First-principles data

| compound | symmetry | case | functional | remark | result |
|---|---|---|---|---|---|
| amorphous InGaZnO4 of low density (5.24 g/cm³) | - | In atom (with a share of the trapped electrons; neighbours O at 2.08, 2.16 and 2.22 Å; nearest metal In at 2.86 Å; 2.65 Å from the defect) at interstitial H (charge -1; as a hydroxyl; nearest metals Zn at 2.4 Å, In at 2.6 Å, In at 3.0 Å, Ga at 3.2 Å and Ga at 3.2 Å) | LAK ΔSCF on r2SCAN geometries | not checked against measurements; a learned potential made the glass; metals trap two of the electrons, and in HSE06 such forms are almost never as stable as charge +1; includes a lasting rearrangement of the glass; without the cell's charged background, about 0.2 eV higher per unit of positive charge | In 3d XPS binding energy shift vs. the mean over In atoms in the defect-free film 0.23 eV |
| a-In–Ga–Zn–O with cation ratio In:Ga:Zn = 4:2:3 | - | In atom (with a share of the trapped electrons; neighbours O at 2.06, 2.11, 2.22 and 2.36 Å; nearest metal In at 2.72 Å; 3.79 Å from the defect) at interstitial H (charge -1; as a hydroxyl; nearest metals Zn at 2.4 Å, Ga at 2.5 Å, Zn at 3.0 Å, In at 3.2 Å and Ga at 3.3 Å) | HSE06 ΔSCF on r2SCAN geometries | not checked against measurements; a learned potential made the glass; it may ionize in a larger cell; metals trap two of the electrons, and in HSE06 such forms are almost never as stable as charge +1; includes a lasting rearrangement of the glass; without the cell's charged background, about 0.2 eV higher per unit of positive charge | In 3d XPS binding energy shift vs. the mean over In atoms in the defect-free film -0.53 eV |
| all-amorphous HfO2-on-In2O3 stack | - | In atom (bonded to 6 O at 2.16 to 2.36 Å; 7.0 Å into the amorphous In2O3 from the interface) in a stack | HSE06 ΔSCF | atoms' shifts narrowly missed their lab check; one small model of the interface | ΔBE(In 3d) vs. the amorphous In2O3 interior mean 0.21 eV |
| amorphous In-Ga-Zn oxide (In:Ga:Zn = 2:1:1) | - | In atom (with a share of the trapped electrons; neighbours O at 2.08, 2.09 and 2.17 Å; nearest metal Zn at 2.86 Å; 1.47 Å from the defect) at an O vacancy (charge 0; the missing O was bonded to 1 In, 1 Ga and 2 Zn; nearest metals In at 1.5 Å, Ga at 1.8 Å, Zn at 1.8 Å, Zn at 2.8 Å and Ga at 3.7 Å) | r2SCAN ΔSCF | not checked against measurements; a learned potential made the glass | In 3d XPS binding energy shift vs. the mean over In atoms in the defect-free film -0.31 eV |
| a-In–Ga–Zn–O with cation ratio In:Ga:Zn = 5:1:6 | - | In atom (neighbours O at 2.10, 2.15, 2.19, 2.30, 2.36 and 2.38 Å; nearest metal Zn at 3.07 Å; 2.57 Å from the defect) at interstitial H (charge +1; as a hydroxyl; nearest metals Zn at 2.5 Å, In at 2.6 Å, In at 2.7 Å, In at 3.1 Å and Ga at 3.2 Å) | HSE06 ΔSCF on r2SCAN geometries | not checked against measurements; a learned potential made the glass; without the cell's charged background, about 0.2 eV higher per unit of positive charge | In 3d XPS binding energy shift vs. the mean over In atoms in the defect-free film 0.42 eV |
| indium gallium oxide (amorphous, 1 In per 1 Ga) | - | In atom (with a share of the trapped electrons; neighbours O at 2.09, 2.11, 2.11 and 2.13 Å; nearest metal In at 2.83 Å; 2.08 Å from the defect) at an O vacancy holding one H (charge -1; as H on metal; the missing O was bonded to 2 In and 1 Ga; nearest metals In at 1.8 Å, In at 2.1 Å, Ga at 2.1 Å, In at 3.7 Å and Ga at 3.7 Å) | r2SCAN ΔSCF | not checked against measurements; a learned potential made the glass; metals trap two of the electrons, and in HSE06 such forms are almost never as stable as charge +1; without the cell's charged background, about 0.2 eV higher per unit of positive charge | In 3d XPS binding energy shift vs. the mean over In atoms in the defect-free film -0.32 eV |
| indium zinc oxide (amorphous, 5 In per 1 Zn) | - | In atom (neighbours O at 2.11, 2.13, 2.14, 2.19 and 2.24 Å; H at 1.92 Å; nearest metal In at 3.07 Å; 1.92 Å from the defect) at interstitial H (charge -1; as H on metal; nearest metals In at 1.9 Å, In at 1.9 Å, In at 2.1 Å, In at 3.0 Å and In at 3.2 Å) | r2SCAN ΔSCF | not checked against measurements; a learned potential made the glass; usually not the lowest form at this charge; without the cell's charged background, about 0.2 eV higher per unit of positive charge | In 3d XPS binding energy shift vs. the mean over In atoms in the defect-free film -0.22 eV |
| bixbyite In2O3 | Ia-3 | Nb atom occupying an In lattice site (Nb_In), charge +2, on the In site with 6 O at 2.13 to 2.23 Å, atom: In with 6 O at 2.15 to 2.32 Å, 3.4 Å from the defect | PBEsol ΔSCF on r2SCAN geometries | such values missed their lab check, which had only other elements | In 3d BE shift referenced to the same crystallographic site in the pristine host 0.79 eV; ΔEB(In 3d) relative to the perfect-crystal In site average 0.75 eV |